When Y₄N₂Te₃ in P2₁/c, #14 is calculated with r2SCAN+rVV10, the m*_DOS (electrons) is 2.4 m_0, the conduction band effective density of states N_c at room temperature is 9.4e+19 cm⁻³, the gap to the next-higher conduction band is 0.00 eV, the valence-band hole effective mass is 0.52 m_0, the hole density-of-states effective mass is 0.99 m_0 and the effective density of states in the valence band at room temperature is 2.5e+19 cm⁻³.

We ran DFT-r2SCAN on HfTiC in P3m1, #156 and found that its plasma frequency ω_p is 3.58 eV, its root-mean-square Fermi velocity is 3.63 ×10⁵ m/s, its product of resistivity and mean free path is 14.8 ×10⁻¹⁶ Ω m², its minimum plasma frequency is 2.57 eV, its ω_p,max is 3.99 eV and its product of resistivity and electron mean free path along the most favourable axis is 12.0 ×10⁻¹⁶ Ω m².

When InGa9Sn2 in P4/mmm is calculated with DFT-r2SCAN, the interband ε_2 at 0.5 eV is 208, the interband ε_2 at 0.75 eV is 144, the interband ε_2 at 1 eV is 90, the interband ε_2 at 1.25 eV is 60, the interband ε_2 at 1.5 eV is 45 and the interband ε_2 at 2 eV is 20.

We ran DFT-r2SCAN on Hf2RhPt9 in P4/mmm and found that its electronic density of states at the Fermi level N(E_F) is 0.70 per eV per atom.

When TiTa₅Fe₆ in Immm, #71 is calculated with DFT-r2SCAN, the minimum tantalum–iron bond distance d_min is 2.63 Å and the minimum titanium–iron bond distance d_min is 2.63 Å.

When Ca₅Sn₂As₆ in Pbam, #55 is calculated with r2SCAN+rVV10, the principal component of the electric field gradient at the tin site is -5.29 ×10²¹ V/m² and the η of the EFG at Sn is 0.08.

We ran DFT-r2SCAN on Ba₃In₂MoO₉ in Immm, #71 and found that its n(Mo 4d) per atom summed over filled states is 3.4, its DOS-weighted average of E − E_VBM over occupied Mo 4d states is -4.73 eV, its n(O 2p) per atom summed over filled states is 5.1 and its DOS-weighted average of E − E_VBM over occupied O 2p states is -2.24 eV.

We ran r2SCAN+U+rVV10 on CdI2-type VI₂ and found that its n(V 3d) per atom summed over filled states is 3.7, its DOS-weighted average of E − E_VBM over occupied V 3d states is -0.80 eV, its n(I 5p) per atom summed over filled states is 5.4 and its DOS-weighted average of E − E_VBM over occupied I 5p states is -2.52 eV.

When V₂MnB₂ in P4/mbm, #127 is calculated with DFT-r2SCAN, the principal component of the electric field gradient at the vanadium site is -1.05 ×10²¹ V/m², the η of the EFG at V is 0.41, the modulus of the vanadium nuclear quadrupole coupling e²Qq/h is 1.32 MHz, the V NQR frequency ν_NQR (highest line) is 0.278 MHz, the principal component of the electric field gradient at the manganese site is 2.88 ×10²¹ V/m² and the η of the EFG at Mn is 0.00.

We ran DFT-r2SCAN on Ga₄Bi in Imma, #74 and found that its Ga 4s PDOS at E_F (states/eV/Ga atom) is 0.084, its Ga 4p PDOS at E_F (states/eV/Ga atom) is 0.22, its Bi 6s PDOS at E_F (states/eV/Bi atom) is 0.026 and its Bi 6p PDOS at E_F (states/eV/Bi atom) is 0.46.

We ran DFT-HSE06 on Tl₃TiCl₆ in P2₁/c, #14 and found that its calculated bandgap is 2.5 eV.

When Tb₅Ge₃B in P6₃/mcm, #193 is calculated with DFT-r2SCAN, the plasma frequency ω_p is 2.21 eV, the root-mean-square Fermi velocity is 2.42 ×10⁵ m/s, the product of resistivity and mean free path is 26.3 ×10⁻¹⁶ Ω m², the minimum plasma frequency is 1.60 eV, the ω_p,max is 3.09 eV and the product of resistivity and electron mean free path along the most favourable axis is 13.7 ×10⁻¹⁶ Ω m².

We ran r2SCAN+rVV10 on Cs2BaPb2S4 in C2/m and found that its VB1–VB2 splitting is 0.47 eV.

When Cs₂ZnPdF₆ in Fm3̄m, #225 is calculated with DFT-r2SCAN, the energy above the convex hull is 28 meV/atom, the cohesive energy of the solid is 3.66 eV atom⁻¹ and the density is 5.77 g/cm³.

We ran DFT-r2SCAN on MnV₄S₈ in C2/m, #12 and found that its maximum integrated spin magnetization within an atomic sphere is 4.09 μB.

We ran DFT-HSE06 on C₄H₆FO₆Tb in C2/m, #12 (remark: 4f levels left out) and found that its calculated bandgap is 6.6 eV.

We ran DFT-r2SCAN on HfTa₂Ru in Immm, #71 (remark: metallic, and in good metals electrons carry most of the heat) and found that its Pugh's ratio B/G is 2.06, its v_l is 4.70 km/s, its transverse acoustic velocity is 2.55 km/s, its mean sound speed is 2.85 km/s, its Debye temperature is 327 K and its glass limit of κ_lat is 0.81 W/(m·K).

We ran DFT-r2SCAN on NbV₂Ru in P4/mmm, #123 and found that its volume per atom is 14 Å3/atom.

When ZrV₆Sn₄ in R3̄m, #166 is calculated with DFT-r2SCAN, the principal component of the electric field gradient at the zirconium site is -5.01 ×10²¹ V/m², the η of the EFG at Zr is 0.03, the modulus of the zirconium nuclear quadrupole coupling e²Qq/h is 21.3 MHz, the Zr NQR frequency ν_NQR (highest line) is 6.39 MHz, the principal component of the electric field gradient at the vanadium site is -5.37 ×10²¹ V/m² and the η of the EFG at V is 0.29.

We ran DFT-r2SCAN on LaAl in Cmcm, #63 and found that its interband ε_2 at 0.5 eV is 56, its interband ε_2 at 0.75 eV is 54, its interband ε_2 at 1 eV is 52, its interband ε_2 at 1.25 eV is 41, its interband ε_2 at 1.5 eV is 29 and its interband ε_2 at 2 eV is 26.

When C12H19Cl3O3Si2 in P-1 is calculated with r2SCAN+rVV10, the m_e* is 6.30 m_0.

We ran DFT-r2SCAN on Ca₂Pd₃AuSn₄ in P4̄m2, #115 and found that its plasma frequency ω_p is 5.15 eV, its root-mean-square Fermi velocity is 7.36 ×10⁵ m/s, its product of resistivity and mean free path is 14.1 ×10⁻¹⁶ Ω m², its minimum plasma frequency is 3.72 eV, its ω_p,max is 5.73 eV and its product of resistivity and electron mean free path along the most favourable axis is 11.1 ×10⁻¹⁶ Ω m².

When α-Sr₂VO₄ is calculated with r2SCAN+U shifted to the HSE06 gap, the calculated optical absorption onset relative to E_g is 2.02 eV, the E_onset (direct absorption, α = 10/μm) is 4.53 eV, the α at 589 nm (direct transitions only) is 0.00 per μm and the photovoltaic efficiency limit of a 0.5 μm film from direct optical transitions is 1.8 %.

We ran DFT-r2SCAN on Ca₂Cu₄In₃ in Cmce, #64 and found that its volume per atom is 20 Å3/atom.

We ran r2SCAN+U on SrMnF6 in R-3 and found that its E_VBM − E_VBM(opposite spin) is 0.32 eV and its conduction band edge splitting ΔE_c between spin channels is 0.68 eV.

When Co₂P₂O₇ in P2₁/c, #14 is calculated with r2SCAN+U shifted to the HSE06 gap, the E_onset (direct absorption, α = 1/μm) is 4.97 eV, the calculated optical absorption onset relative to E_g is 0.07 eV, the E_onset (direct absorption, α = 10/μm) is 6.10 eV, the α at 589 nm (direct transitions only) is 0.00 per μm and the photovoltaic efficiency limit of a 0.5 μm film from direct optical transitions is 0.0 %.

When Na₂IrH₂F₈ in C2/m, #12 is calculated with r2SCAN shifted to the HSE06 gap, the calculated optical absorption onset relative to E_g is 0.11 eV, the E_onset (direct absorption, α = 10/μm) is 5.69 eV, the α at 589 nm (direct transitions only) is 0.00 per μm and the photovoltaic efficiency limit of a 0.5 μm film from direct optical transitions is 2.6 %.

When Ti₃Al₅ in Pmmm, #47 is calculated with DFT-r2SCAN, the Re ε_r at 633 nm wavelength is -0.35 and the imaginary part of the dielectric constant at a wavelength of 633 nm is 21.

We ran DFT-HSE06 on Tl₂B₁₂H₁₂ in Fm3̄, #202 and found that its calculated bandgap is 5.3 eV.

We ran DFT-r2SCAN on LaMn₂B₆ in Immm, #71 and found that its closest B–B contact distance is 1.77 Å, its minimum manganese–boron bond distance d_min is 2.16 Å and its minimum lanthanum–boron bond distance d_min is 2.88 Å.

We ran r2SCAN shifted to the HSE06 gap on YAlO₃ in Imma, #74 and found that its refractive index at 589 nm for light polarized along a is 1.94, its refractive index n along [010] at λ = 589 nm is 1.91 and its n (E ∥ c, λ = 589 nm) is 1.97. Experimentally, YAlO3 (Pnma) has a refractive index of 1.95 (single crystal, at 370 nm, Ce-activated) and a refractive index of 1.96.

When AuS in C2/m, #12 is calculated with r2SCAN+rVV10, the stiffness matrix element C11 is 48.4 GPa, the stiffness matrix element C12 is 43.0 GPa, the stiffness matrix element C13 is 9.8 GPa, the stiffness matrix element C22 is 143 GPa, the stiffness matrix element C23 is 11.4 GPa and the stiffness matrix element C33 is 66.7 GPa.